Simulation summary

Q: What does r²SCAN give for hexagonal ScPd5 in P-62m?
A: The bulk resistivity times mean free path along the axis where the product is largest is 17.7 ×10⁻¹⁶ Ω m².

Q: What does r²SCAN give for hexagonal LaMg3 in P6_3/mmc?
A: The G is 15.2 GPa, the tensile modulus is 39.9 GPa, the Poisson ratio (ν) is 0.32, the mass density is 3.19 g/cm3, the incompressibility K is 36.4 GPa and the elastic anisotropy index Aᵁ is 0.51.